Simulation summary

formula	symmetry	system	experiment	functional	result
Li2PtSi	F-43m	-	-	HSE06	calculated band gap 0.0 eV
CoRhGa2	Fm-3m	-	-	r2SCAN	largest atomic moment 1.20 μB; magnetisation 0.00 T; size of the spin polarisation at Fermi level 0.00 %; lead of parallel spins over the best other order -104 meV per magnetic atom
SrLaO	C2/m	-	-	r²SCAN+rVV10	calculated band gap 0.0 eV
Ti4Au4C3	P4/mmm	-	-	r2SCAN	energy of formation -0.5 eV/atom
CsZr3N4	P63/mmc	-	-	r²SCAN+rVV10	density 6.59 g/cm³; energy above competing phases 25 meV/atom; cohesive energy 6.36 eV/atom; states at Fermi level 0.19 per eV per atom
FeCo2Si3	P212121	(102) surface	-	r2SCAN	surface energy 2.2 J/m2
Tl2S	P63/mmc	-	Tl2S (R-3): formation enthalpy = -97.1 kJ/mol (298 K)	r²SCAN+rVV10	energy of formation -0.4 eV/atom
Lu3Mg2GaGe2O12	I41/a	(100) surface	-	r2SCAN	surface energy 2.1 J/m2
Mn2BeSi3	I41md	-	-	r2SCAN	shear modulus 190 GPa; Young's modulus 443 GPa
Ge2ClF3	P213	-	-	r²SCAN+rVV10	net moment 0.0 μB/atom
Li4Sn	I4/m	-	-	LDA	density 2.90 g/cm³; energy above competing phases 16 meV/atom; states at Fermi level 0.16 per eV per atom
iridium dioxide	P42/mnm	-	-	r2SCAN	shear modulus 109 GPa; Young's modulus 290 GPa
TiPt6Sn	P4/mmm	-	-	r2SCAN	volume 16 Å³/atom
K2TiN2	Ibam	-	-	GW (G₀W₀@r²SCAN)	calculated band gap 3.4 eV
LaY2O4	R-3m	-	-	r2SCAN	bulk modulus 144 GPa
Ta5CN4	P-6m2	(10-11) surface	-	r2SCAN	surface energy 3.0 J/m2